DFT results

amorphous InGaZnO_x (In/Ga/Zn molar ratio 1/4/1), O atom (bonded to 1 In, 1 Ga and 2 Zn; 3.43 Å from the defect) at an O vacancy holding one H (charge +1; as H on metal; the missing O was bonded to 2 Ga; nearest metals Ga at 1.8 Å, Ga at 2.4 Å, Zn at 2.7 Å, Ga at 2.9 Å and Zn at 3.0 Å) | DFT-r2SCAN (remark: such values missed their lab check; a learned potential made the glass) | ¹⁷O QCC (C_Q): -1.97 MHz | η (EFG): 0.72
In$_{2}$O$_{3}$ (amorphous), O atom (bonded to 3 In at 2.06 to 2.09 Å), pristine, quenched model 6 | r²SCAN with semicore states (remark: such values missed their lab check; a learned potential made the glass) | ¹⁷O QCC (C_Q): 5.62 MHz
amorphous In-Ga-Zn oxide (In:Ga:Zn = 5:1:6), O atom (bonded to 1 In and 2 Zn at 1.90 to 2.09 Å), defect-free, quenched sample 6 | LAK on r²SCAN geometries (remark: such values missed their lab check; a learned potential made the glass) | ¹⁷O QCC (C_Q): -2.96 MHz
amorphous In-Ga oxide (In:Ga = 1:5), O atom (bonded to 1 In and 2 Ga at 1.82 to 2.13 Å), defect-free, quenched sample 5 | LAK on r²SCAN geometries (remark: such values missed their lab check; a learned potential made the glass) | ¹⁷O QCC (C_Q): 6.05 MHz
a-Ga-Zn-O (cation ratio Ga:Zn = 5:1), O atom (bonded to 3 Ga; to 3 Ga and 1 Zn without the defect; 3.48 Å from the defect) at interstitial H (charge -1; as a hydroxyl; nearest metals Zn at 2.2 Å, Ga at 2.6 Å, Ga at 2.7 Å, Ga at 2.8 Å and Ga at 2.9 Å) | LAK on r²SCAN geometries (remark: such values missed their lab check; a learned potential made the glass; metals trap two of the electrons; includes a lasting rearrangement of the glass) | ¹⁷O QCC (C_Q): 4.11 MHz
a-In-Ga-O (cation ratio In:Ga = 2:1), O atom (bonded to 3 In; 2.69 Å from the defect) at an O vacancy holding one H (charge +1; as H on metal; the missing O was bonded to 2 In and 2 Ga; nearest metals Ga at 2.0 Å, In at 2.0 Å, In at 2.2 Å, Ga at 2.5 Å and Ga at 3.7 Å) | DFT-r2SCAN (remark: such values missed their lab check; a learned potential made the glass) | ¹⁷O QCC (C_Q): 4.92 MHz | η (EFG): 0.26
a-In-Ga-O (cation ratio In:Ga = 3:1), O atom (bonded to 3 In and 1 Ga; 3.35 Å from the defect) at an O vacancy with one H 3.7 Å away (charge -1; as H on metal; the missing O was bonded to 2 In and 1 Ga; the metals nearest to the vacant site are In at 2.0 Å, In at 2.0 Å, In at 3.4 Å, In at 3.4 Å and In at 3.5 Å) | LAK on r²SCAN geometries (remark: such values missed their lab check; a learned potential made the glass; metals trap two of the electrons, and in HSE06 such forms are almost never as stable as charge +1) | ¹⁷O QCC (C_Q): 1.69 MHz
a-In-Ga-O (cation ratio In:Ga = 1:2), O atom (bonded to 2 In and 1 Ga; 3.85 Å from the defect) at an O vacancy holding two H (charge 0; as two H on metals; the missing O was bonded to 1 In and 2 Ga; nearest metals Ga at 2.0 Å, Ga at 2.2 Å, In at 2.3 Å, Ga at 2.8 Å and Ga at 3.5 Å) | LAK on r²SCAN geometries (remark: such values missed their lab check; a learned potential made the glass) | ¹⁷O QCC (C_Q): 5.34 MHz
amorphous InGaZnO_x (In/Ga/Zn molar ratio 10/1/1), O atom (bonded to 4 In; 2.60 Å from the defect) at interstitial H (charge +1; as a hydroxyl; nearest metals Ga at 2.4 Å, In at 2.6 Å, In at 2.8 Å, In at 2.9 Å and Zn at 3.2 Å) | LAK on r²SCAN geometries (remark: such values missed their lab check; a learned potential made the glass; includes a lasting rearrangement of the glass) | ¹⁷O QCC (C_Q): -1.19 MHz
a-In-Zn-O (cation ratio In:Zn = 1:2), O atom (bonded to 1 In and 3 Zn; 2.71 Å from the defect) at interstitial H (charge +1; as a hydroxyl; nearest metals Zn at 2.5 Å, In at 2.6 Å, Zn at 2.6 Å, Zn at 2.6 Å and In at 3.0 Å) | HSE06 on r²SCAN geometries (remark: such values missed their lab check; a learned potential made the glass; includes a lasting rearrangement of the glass) | ¹⁷O QCC (C_Q): 3.32 MHz
amorphous InGaZnO_x (In/Ga/Zn molar ratio 1/3/6), O atom (bonded to 1 In, 1 Ga and 1 Zn; 2.39 Å from the defect) at interstitial H (charge +1; as a hydroxyl; nearest metals Zn at 2.2 Å, Zn at 2.4 Å, Ga at 2.4 Å, In at 2.7 Å and Zn at 2.8 Å) | DFT-r2SCAN (remark: such values missed their lab check; a learned potential made the glass) | ¹⁷O QCC (C_Q): 4.81 MHz | η (EFG): 0.26
amorphous Ga-Zn oxide (Ga:Zn = 2:1), O atom (bonded to 2 Ga and 1 Zn at 1.82 to 2.05 Å), defect-free, quenched sample 8 | LAK on r²SCAN geometries (remark: such values missed their lab check; a learned potential made the glass; the sign means little, as η is near 1) | ¹⁷O QCC (C_Q): 4.46 MHz